DFT results

compound  space group  functional  theoretical band-gap deformation potential dE_g/d ln V [eV]  theoretical hydrostatic deformation potential of the lowest direct gap (dE/d ln V) [eV]
triclinic Sn2(SO4)3  #2  r2SCAN meta-GGA  0.27  0.12
BiAuO2  P21/m  r2SCAN meta-GGA  3.20  3.89
monoclinic SbP2O6F  #15  r2SCAN meta-GGA  -3.06  -3.03